When ordered EuSe₁.₅S₀.₅ (space group No. 44) is calculated with DFT (PBEsol), the net magnetic moment μ is 2.00 μB/atom. We ran rVV10 on Ag₂CuAlSn (space group No. 42) and found that its enthalpy of formation is 0.13 eV per atom. When As substituting for Si (5-fold site) in SrCuSi₃ (space group No. 107) (1 out of 27) is calculated with HSE06 hybrid DFT, the substitution energy E_sub is -0.05 eV. When the (101̄1) face of Mn₂Te₃ (space group No. 193) (film thickness 4.0 Å) is calculated with DFT (PBEsol), the mean NN distance is 2.582 angstrom, the film thickness measured between the outermost atomic centers is 3.578 angstrom and the minimum atomic pair distance r_min is 2.564 angstrom. We ran r2SCAN meta-GGA on the (112̄0) face of Cr₂RhN (space group No. 160) (film thickness 4.0 Å) and found that its mean NN distance is 1.998 angstrom, its film thickness measured between the outermost atomic centers is 3.074 angstrom and its minimum atomic pair distance r_min is 1.847 angstrom. We ran DFT (PBEsol) on Sr substituting for La (next to 3 S and 3 Se) in La₈AsSe₄S₃ (space group No. 166) (1 out of 16) and found that its substitution energy E_sub is 0.23 eV. When ordered Hf₂.₅Ti₀.₅Si₂ (space group No. 83) is calculated with DFT (PBEsol), the electronic DOS in a window of about ±0.4 eV centered on the Fermi energy is 0.719 states/eV per atom and the enthalpy of mixing ΔH_mix from the P4/mbm end members Hf₃Si₂ and Ti₃Si₂ is 4.026 meV atom⁻¹. When a sheet of ScHf3Te8 (space group C2/m) (1 layer) is calculated with optB88-vdW (remark: doubtful), the workfunction is 5.42 eV. When Sb substituting for Cu (site 1 of 2) in CuPtF₆ (space group No. 2) (1 out of 6) is calculated with HSE06 hybrid DFT (remark: doubtful), the theoretical maximum bandgap in the neighbourhood of the Fermi energy is 2.955 eV. When a 2D sheet of NbCoTe₂ (space group No. 156) (1-layer) is calculated with r²SCAN+D3(BJ) (remark: doubtful), the CBM depth below vacuum is 4.47 eV. We ran DFT (PBEsol) on the (100) face of Li₂HgSiSe₄ (space group No. 121) (film thickness 5.7 Å) and found that its valence band maximum below the vacuum level is 5.17 eV. We ran DFT-LDA on Au substituting for Rh in Mg₄RhCu₃ (space group No. 123) (1 out of 4) (remark: doubtful: it includes the strain energy of another functional's geometry) and found that its substitution energy E_sub is -0.23 eV. We ran SevenNet-0 (machine-learned potential) on neutral antisite Mn on the N sublattice in CrMn₂InN (space group No. 65) (30-atom cell, chemical potentials of the pure elements) and found that its formation enthalpy is 2.70 eV. We ran MS-PBEl on NaHg₅S₆ (space group No. 1) (two dopants in close proximity) (remark: doubtful: it includes the strain energy of another functional's geometry) and found that its E(pair) − E(isolated defects) is -0.508 eV. When the (001) face of VB₃ (space group No. 12) (film thickness 11.0 Å) is calculated with DFT (PBEsol), the workfunction is 4.45 eV. When the (10-10) surface of La3Bi2Se (space group P-3m1) (3.9 Å film) is calculated with HSE03, the electronic DOS in a window of about ±0.2 eV centered on the Fermi energy is 0.551 states/eV per atom.